Calculated properties

the hcp Ru(0001) / 4 atomic planes of W2N (fcc metal with ordered N in half of its octahedral holes)(001) / hcp Ru(0001) junction, listed from the bottom up, matched at 15:5:15 surface cells, strained by up to 2.4%, each crystal's close-packed rows turned from the last one's by 4° then 4° / RPBE (remark: the same calculation in r2SCAN missed its lab check; an idealized interface; a layer is distorted or partly rebuilt; a lower structure may exist) / adhesion work at the interface of the bottom Ru with W2N 3.96 J m-2
TiB2 (P6/mmm, No. 191), Ge substituting for Ti (Ge_Ti), rich limits set by the pure elements or spontaneous vacancies, ignoring other compounds / optB86b-vdW on r2SCAN geometries (remark: not checked against measurements; may not be converged with the cell's size) / dissolution energy of Ge from bulk Ge (Ti-rich) 7.10 eV / dissolution energy of Ge from bulk Ge (B-rich) 3.81 eV
monoclinic (P21/c) Hf0.5Zr0.5O2 with La on 3.12% of the cation sites and H on 1.56% of the anion sites, stress-free, one quasi-random Zr16Hf15LaO63H cell / PBEsol (remark: not checked against measurements) / relative energy with respect to the ferroelectric Pca2_1 phase -41.8 meV per formula unit
polar orthorhombic (Pca21) Hf0.5Zr0.5O2 with Pr on 18.8% of the cation sites and compensating vacancies on 4.69% of the O sites, stress-free, one quasi-random Hf13Zr13Pr6O61 cell / r2SCAN+rVV10 (remark: the polar phase is strongly distorted) / crystal volume per cation-sublattice site 35.14 Å³ / average polar anion displacement relative to the fluorite structure 0.164 Å
KTaO3 (Pm-3m), cubic perovskite structure, in shear on (001) along [110], other stresses relaxed / r²SCAN (remark: past the first instability in r2SCAN) / strain normal to the shear plane at 7% shear strain 0.0 % / strain normal to the shear plane at 10.5% shear strain 0.0 % / strain normal to the shear plane at 14% shear strain 0.0 % / strain normal to the shear plane at 17.5% shear strain 0.1 % / strain normal to the shear plane at 21% shear strain 0.3 % / strain normal to the shear plane at 24.5% shear strain 0.5 %
orthorhombic (Pca2_1) Hf0.5Zr0.5O2(001) ferroelectric capacitor with Ti-terminated TiN(111) electrodes at zero bias, 8 cation planes thick, ordered alloy, rock-salt TiN strained to fit the film, abrupt single-domain model, polarization counted from cubic fluorite, with La in place of all the outermost cations and 1/2 O removed for each outermost cation at its top interface / LDA on r2SCAN+rVV10 geometries (remark: not checked against measurements; sensitive to spin) / up-minus-down polarization difference in n-type SBH, averaged over both electrodes -0.13 eV
bare (100)-oriented TiN surface, one impact of a neutral 25 eV Xe atom, incident along the normal, on a line that passes 1.08 Å from N at the top and 1.12 Å from Ti 0.2 Å below the top, slab at 0 K, depths below the host's highest atom, negative above it / r2SCAN molecular dynamics (remark: one trajectory, not a mean) / ΔE_pot at 292.7 fs 4.78 eV
monoclinic HfO2 (P21/c), interstitial H next to interstitial O, net spin 1 μB at charge -2 and 0 μB at charge -3, in a metastable form at charge -3 / r²SCAN (remark: one charge is never the lowest (negative U); the pair isn't bound at some charges; the carrier changes its orbital on the way; one vibration describes it poorly; from an extrapolated curve; such barriers missed their lab check, and real ones can be far lower) / electron capture barrier from Marcus theory (initial charge state -2) 0.13 eV
2H-WS2, Mo–C complex (Mo_W–C_S), 2H polytype, at the measured lattice, charge 0, Cs symmetry, atom: the defect's C, with 2 W and 1 Mo as neighbours / r²SCAN / maximum eigenvalue of the atom's 3×3 on-site Hessian block (all other atoms frozen) 18.9 eV/Å² / second-largest eigenvalue of the single-atom Hessian (all other atoms frozen) 17.4 eV/Å² / self-force constant along the softest principal axis with the rest of the lattice frozen 16.1 eV/Å²
initially bare rutile SnO2(110), after replacing 4.7 O per nm² by S, 1.29 nm² cell / HSE06//r2SCAN+rVV10 (remark: sensitive to the slab's thickness) / valence band maximum of the slab's upper half relative to vacuum -7.51 eV / LUMO energy of the top half of the slab with respect to the vacuum level -4.98 eV
N on O's site with added H near the interface of amorphous Al2O3 on amorphous InGa3Zn2O8, 6.3 Å into the amorphous InGa3Zn2O8 from interface 1 / HSE06 (remark: one site in one model) / total spin magnetic moment (q = +1) 1 Bohr magnetons / maximum on-site spin moment from Hirshfeld partitioning, on N, charge state +1 0.66 Bohr magnetons
W on the Si site at the (114)[1-10] symmetric tilt grain boundary in C11b MoSi2, most stable site, one solute atom per 0.81 nm² / r²SCAN / closest W-Si separation at the solute atom 2.31 Å / closest W-Mo separation at the solute atom 2.64 Å / atoms-in-molecules (AIM) charge of the W solute atom -0.12 e / Voronoi cell volume of the W solute 13.8 Å³
bare Cu(111), reaction AlMe2* → AlMe* + Me* (further dissociation; following AlMe3 → AlMe2* + Me*; the grafted Al is bonded to three Cu of the surface), 0.88 nm² cell / r2SCAN+rVV10 / Bader charge of reacting Cu (TS) -0.07 e / Bader charge of reacting Al (TS) 1.91 e / Bader charge of reacting C (TS) -0.36 e
interstitial oxygen near the interface between amorphous Al2O3 and the underlying amorphous InGaZn4O7, 6.4 Å into the amorphous InGaZn4O7 from interface 2, bonded to 3 In at charge 0, bonded to 3 In at charge -2, Fermi level at the VBM of amorphous InGaZn4O7, against O2 molecules / HISS (remark: one site in one model; includes a wider rearrangement of the stack; not converged with the cell's size; its depth differs with its charge; not checked against measurements) / formation energy (q = -2) 5.44 eV
AlN, Y–Mg complex (Y_Al–Mg_Al), charge 0, spin 1/2, about Cs symmetry, nucleus: Mg with 4 N at 1.98 to 2.12 Å, part of the defect, 2.12 Å from the atom with the most spin / HSE06 / ²⁵Mg quadrupolar coupling constant CQ 15.5 MHz / electric field gradient asymmetry parameter 0.29 / net unpaired spin inside the atomic Voronoi polyhedron 0.001 electrons / s-projected spin magnetization within the atom's PAW sphere -0.002 electrons / atomic d spin population ρd (PAW sphere) 0.002 electrons
amorphous mixed oxide of indium, gallium and zinc in the atomic proportions 2:1:2, In atom (bonded to 5 O; 3.41 Å from the defect) at an O vacancy with one H 3.5 Å away (charge -1; as H on metal; the missing O was bonded to 1 In, 1 Ga and 1 Zn; the metals nearest to the vacant site are Zn at 1.7 Å, In at 1.9 Å, In at 2.4 Å, Zn at 3.3 Å and In at 3.4 Å) / LAK on r2SCAN geometries (remark: such values missed their lab check, which had only other elements; a learned potential made the glass; it may ionize in a larger cell; metals trap two of the electrons, and in HSE06 such forms are almost never as stable as charge +1) / ¹¹⁵In NQCC (C_Q) 181 MHz
MgZn3Se4 (P-43m, No. 215), Fe substituting for Zn (Fe_Zn), an ordered alloy / DD-RSH-CAM / d_min(Fe–Se), q = +1 2.44 Å / iron displacement from the lattice site in the +1 charge state 0.00 Å / d_min(Fe–Se), q = 0 2.52 Å / iron displacement from the lattice site in the 0 charge state 0.00 Å
SiH3N(CH3)2* → N(CH3)2* + SiH3* on Cl-precovered, Si-terminated Mo3Si(110) (8.9 Cl/nm²), 1.35 nm² cell / r2SCAN+rVV10//rev-vdW-DF2 (remark: the same calculation in rev-vdW-DF2 missed its lab check on clean surfaces' barriers; the surface itself rearranges; the layer rearranges into a higher form than its reference, and a lower one may exist) / energy barrier for the surface reaction from the adsorbed initial state 3.22 eV / transition-state energy relative to the gas-phase reactant 2.70 eV
a regular Si-O bond near the interface of SiO2 on Si(001), 0.7 Å into the amorphous SiO2 from interface 1, total charge 0, reaction: among the atoms of Si-O + HF, a step that breaks F-H and forms Si-F and O-H / HSE06 + transition-state theory with a kT/h prefactor (remark: one path at one site in one model; a more direct path may be much lower; not checked against measurements) / log10 kr (s⁻¹, ZPE-corrected, T = 125 °C) 9.7 / log10 kr (s⁻¹, ZPE-corrected, T = 400 °C) 11.2
β-Si3N4 (0001) face with 6.0 F/nm² plus 6.0 NH/nm², one impact of a neutral 25 eV Ar atom, incident along the normal, on a line that passes 0.15 Å from H 0.7 Å above the top and 0.52 Å from N 0.2 Å below the top, slab at 0 K / RPBE molecular dynamics (remark: not checked against measurements; one trajectory, not a mean) / maximum depth d_max of Ar below the topmost host atom (negative above it) -0.12 Å / maximum kinetic energy of any recoiling slab atom 4.86 eV
*HCOOH → *CHOH + *O on PF3*-precovered Ru(0001), 2.9 PF3* nm⁻², 1.02 nm² cell / harmonic transition-state theory on RPBE//rev-vdW-DF2 / log10 of the rate constant of the forward reaction in s⁻¹ at 200 °C 0.7 / log10 of the rate constant of the forward reaction in s⁻¹ at 300 °C 2.7 / log10 of the rate constant of the forward reaction in s⁻¹ at 400 °C 4.1
zinc-blende GaAs (F-43m), interstitial W, net spin 1 μB at charge +1 and 0 μB at charge 0 / HSE06 (remark: from an extrapolated curve; such barriers missed their lab check, and real ones can be far lower) / classical hole capture barrier at charge 0 from the configuration coordinate diagram 1.19 eV
polar orthorhombic Hf0.5Zr0.5O2 (space group Pca2_1) with 6.25% of the cations replaced by Ba and 12.5% by Ta, stress-free, one quasi-random Hf13Zr13Ta4Ba2O64 cell, uniform polarization reversal through the tetragonal structure / r²SCAN (remark: not checked against measurements) / polarization switching barrier 36.7 meV per formula unit / energy difference between the reversed and initial states at fixed dopant positions -19.0 meV per formula unit / switched charge density along c divided by two (Ps) 48.0 μC/cm²
gaseous GeMe3(SiH3), name: trimethyl(silyl)germane / binary-encounter-Bethe (BEB) theory on Hartree-Fock orbitals with an ωB97M-V threshold (remark: this method missed its lab check) / maximum total electron ionization cross section σ_max 16.7 Å²
gaseous CoCp(NCMe)⁺, quartet, rearranged, cation of: (acetonitrile)(cyclopentadienyl)cobalt / ωB97X-D3(BJ) / energy of zero-point vibrations 3.593 eV
clean NiSi(010) slab (Miller indices referred to the Pnma cell with b shortest), surface Si atom (bonded to 4 Ni and Si, and to Cl of the adsorbate; level with the adsorbate-free surface's top heavy atom) beside intact adsorbed GeCl4, coverage 0.89 per nm² / r2SCAN on r2SCAN+rVV10 geometries (remark: the thin slab distorts; the surface is metastable, as it has a lower form; partly dissociated, with a bond stretched by over 18%; at best metastable, as a reacted form is lower) / Q_Bader of Si (ground state) 0.70 e / Bader charge on core-ionised Si, counting the hole's positive charge -0.08 e
bare h-La2O3(0001), C atom (bonded to 3 F and C; one of 2 alike) of intact adsorbed hexafluoroacetylacetone (enol), coverage 0.83 per nm² / HSE06 ΔSCF on r2SCAN+rVV10 geometries (remark: its lab check passed, but had no case like this; a little less sure, as it converged slowly) / binding energy Eb of the carbon 1s level with respect to the vacuum level of the surface without adsorbates (calibrated to one measured line) 297.02 eV
the fourth intermediate in the aqueous cleavage of the Si-N bond of Si(NH2)2(OH)-NH2 (a cluster model of silicon nitride) by HF with HCl, 3 further explicit waters, etchant at 1 mol/L, its parts already together, associative path; at this point: adduct / B3LYP-D4/C-PCM / Si–N(leaving group) distance 1.954 Å / d(Si–F) of the new bond 1.720 Å / angle θ between the newly formed bond and the bond to the leaving group (LG) 86 °
La-doped antipolar orthorhombic Pbca HfO2 with 6.25% La on the cation sites and 1.56% charge-compensating O vacancies on the O sites, clamped to the polar phase's (001) plane at +2% biaxial strain, in its own lowest orientation, one quasi-random Hf30La2O63 cell / HSE06 on r2SCAN+rVV10 geometries (remark: not checked against measurements) / film energy relative to the polar orthorhombic phase (Pca2_1) film -7.8 meV per formula unit
ScF3(100) slab at its fivefold-coordinated site, reaction Sc(DME)* + 3 F* → Sc vacancy + ScF3(DME)(g) (DME = 1,2-dimethoxyethane) at a top Sc atom (originally bonded to 5 F), 1.62 nm² cell / ωB97M-V//r2SCAN+rVV10 (remark: not checked against measurements; includes a rearrangement of the surface; the vacancy's form may be peculiar to r2SCAN+rVV10) / energy to desorb the etch product 5.78 eV
reaction of H2O2 with VO(OH)2–OVO(OH)2 (model compound for V2O5) in water that cleaves the V–O linkage but not the reagent's O–O bond, 3 further explicit waters, etchant at 1 mol/L, a path on which the metal first binds the new group / ωB97M-V/SMD//B3LYP-D4 (remark: this method missed its lab check; includes the metal's uptake of water; the metal may hold too few waters; forms with a further bridge, which can be much lower, were left out) / electronic energy of TS4 (V–O bond cleavage) relative to the separated reactants -49.3 kJ/mol
amorphous InGaZnO4 quenched at 3 K/ps, H atom (neighbours Zn at 1.75 Å (which has 3 O), In at 1.77 Å (4 O), Zn at 1.91 Å (4 O); nearest O at 2.44 and 2.64 Å) at an O vacancy holding one H (charge -1; as H on metal; the missing O was bonded to 1 In, 1 Ga and 2 Zn; nearest metals Zn at 1.3 Å, Ga at 1.9 Å, Zn at 1.9 Å, In at 2.6 Å and Ga at 3.2 Å) / LAK on r2SCAN geometries (remark: such values missed their lab check, which had only other elements; a learned potential made the glass; it may ionize in a larger cell; metals trap two of the electrons, and in HSE06 such forms are almost never as stable as charge +1) / ²H C_Q 0.055 MHz / quadrupolar asymmetry parameter ηQ 0.61